Calculated properties

dissociation of adsorbed CHCHCHCHCCHC into adsorbed CCHCHCHCCHC and H on Ir(111) | harmonic transition-state theory on optB88-vdW//rev-vdW-DF2 (remark: the same calculation in rev-vdW-DF2 missed its lab check on barriers) | log10 of the forward rate constant in s⁻¹ at 200 °C: 7.7 | log10 of the forward rate constant in s⁻¹ at 300 °C: 8.6 | log10 of the forward rate constant in s⁻¹ at 400 °C: 9.3 | log10 of the reverse rate constant in s⁻¹ at 300 °C, per site at unit coverages: 6.8
NH3* + Br* → NH2* + HBr* on the N-terminated ε-TaN(10-11) surface | harmonic transition-state theory on rev-vdW-DF2 (remark: this method missed its lab check on barriers; probably too high; only an estimate, as no saddle converged) | log10 of the forward rate constant in site⁻¹ s⁻¹ at 200 °C and unit coverages: -5.9 | log10 of the forward rate constant in site⁻¹ s⁻¹ at 300 °C and unit coverages: -2.4 | log10 of the forward rate constant in site⁻¹ s⁻¹ at 400 °C and unit coverages: 0.1 | log10 of the reverse rate constant in s⁻¹ at 300 °C, per site at unit coverages: 10.0
the reaction hfac* → CF3C(O)CC(CF3)O* + H* on Ru(0001), hfac: hexafluoroacetylacetonate | harmonic transition-state theory on rev-vdW-DF2 (remark: this method missed its lab check on barriers) | log10 of the forward rate constant in s⁻¹ at 200 °C: 5.7 | log10 of the forward rate constant in s⁻¹ at 300 °C: 7.1 | log10 of the forward rate constant in s⁻¹ at 400 °C: 8.2 | log10 of the reverse rate constant in s⁻¹ at 300 °C, per site at unit coverages: 5.5
the reaction CH3N* → CH3* + N* on Ni(111) | harmonic transition-state theory on r2SCAN+rVV10//rev-vdW-DF2 (remark: the same calculation in rev-vdW-DF2 missed its lab check on barriers) | log10 of the forward rate constant in s⁻¹ at 200 °C: -4.3 | log10 of the forward rate constant in s⁻¹ at 300 °C: -1.2 | log10 of the forward rate constant in s⁻¹ at 400 °C: 0.9 | log10 of the reverse rate constant in s⁻¹ at 300 °C, per site at unit coverages: 0.9
CH2CCHC(CH2)O* + O* → CH2C(O)CHCCH* + OH* on Mo(110) | harmonic transition-state theory on RPBE//rev-vdW-DF2 (remark: a lower minimum lies just before the saddle) | log10 of the forward rate constant in site⁻¹ s⁻¹ at 200 °C and unit coverages: 0.4 | log10 of the forward rate constant in site⁻¹ s⁻¹ at 300 °C and unit coverages: 2.6 | log10 of the forward rate constant in site⁻¹ s⁻¹ at 400 °C and unit coverages: 4.2
reaction WH(Cp)* → WH* + (Cp)* on W(110) | harmonic transition-state theory on r2SCAN+rVV10//rev-vdW-DF2 (remark: the same calculation in rev-vdW-DF2 missed its lab check on barriers) | log10 of the forward rate constant in s⁻¹ at 200 °C: 5.9 | log10 of the forward rate constant in s⁻¹ at 300 °C: 7.0 | log10 of the forward rate constant in s⁻¹ at 400 °C: 7.8 | log10 of the reverse rate constant in s⁻¹ at 300 °C, per site at unit coverages: 10.4
reaction CO* → C* + O* on Si-terminated IrSi(011) (axes b < a < c) | harmonic transition-state theory on RPBE//rev-vdW-DF2 | log10 of the forward rate constant in s⁻¹ at 200 °C: -13.2 | log10 of the forward rate constant in s⁻¹ at 300 °C: -8.7 | log10 of the forward rate constant in s⁻¹ at 400 °C: -5.5 | log10 of the reverse rate constant in s⁻¹ at 300 °C, per site at unit coverages: 8.5 | log10 of the reaction probability per gas-surface collision at 300 °C: -16.1
surface reaction Al(C2H5)3Br* + ScBr2* ⟶ Al(C2H5)2Br* + Sc(C2H5)Br2* on the Al/Sc-terminated Al3Sc(111) slab | harmonic transition-state theory on optB88-vdW//rev-vdW-DF2 (remark: the same calculation in rev-vdW-DF2 missed its lab check on barriers; the saddle is only one stage's, and another may be higher; DFT didn't follow the whole path) | log10 of the forward rate constant in site⁻¹ s⁻¹ at 200 °C and unit coverages: 8.7 | log10 of the forward rate constant in site⁻¹ s⁻¹ at 300 °C and unit coverages: 9.2 | log10 of the forward rate constant in site⁻¹ s⁻¹ at 400 °C and unit coverages: 9.6 | log10 of the reverse rate constant in s⁻¹ at 300 °C, per site at unit coverages: 3.2